[r²SCAN] RuAl in Pm3̄m, freestanding 1.12 nm (111) film, 13-atomic-layer slab, Al termination on both surfaces, ordered F overlayer adsorbed on the upper one at a coverage of 6.5 atoms/nm²: adsorption height of F relative to the highest film atom = 1.22 Å, smallest F adatom–Al nearest-neighbour separation = 1.71 Å